Calculated properties

a dielectric-dependent hybrid + SOC gives the junction between K₀.₅Ag₀.₅Nb₀.₇₅Sb₀.₂₅O₃ and CaTiO₃ on a (001) SrTiO₃ substrate (remark: this method failed a lab check: barrier for electrons) an electron barrier from the first layer into the second of 0.551 eV.